{"compound": "an O vacancy near the interface of amorphous Al2O3 on SnO(001)", "system": "2.7 Å into the SnO from interface 1", "method": "HISS", "remark": "one site in one model; one charge is only metastable; includes a wider rearrangement of the stack; an unsure charge correction; the same calculation in HSE06 missed its lab check", "energy of the +2/+1 transition level relative to the valence-band edge of SnO [eV]": 1.10, "energy of the +1/0 transition level relative to the valence-band edge of SnO [eV]": 2.37}